First-principles data

[r2SCAN meta-GGA] Zr-Pt-Sn compound ZrPt₄Sn (F-43m, no. 216): density of states within about 0.2 eV of the Fermi energy = 0.457 states/eV per atom
[BLYP] Ni-In compound Ni₂In₃ (P-3m1, no. 164), (11-20) in-plane biaxial strain of +2%: density of states within about 0.2 eV of the Fermi energy = 0.337 states/eV per atom
[r2SCAN meta-GGA] WCo3Al2 (P4/mmm), +1.5% biaxial strain in the (001) plane: density of states within about 0.2 eV of the Fermi energy = 0.447 states/eV per atom, strain energy Es = 6.933 meV/atom, mean in-plane normal stress in the tension-positive convention = 6.113 GPa
[DFT (PBEsol)] La₂Si₂Te (R-3m, no. 166), using the La₂Ge₂Te cell parameters: density of states within about 0.2 eV of the Fermi energy = 0.407 states/eV per atom, ħω_p (directional average) = 3.716 eV, ab-plane unscreened plasma frequency = 4.445 eV, bare c-axis plasma frequency ωp,c = 1.386 eV, direction-averaged resistivity scaling figure of merit (ρ0λ) = 21.03 10⁻¹⁶ Ω m², bulk resistivity × MFP, basal plane = 15.01 10⁻¹⁶ Ω m²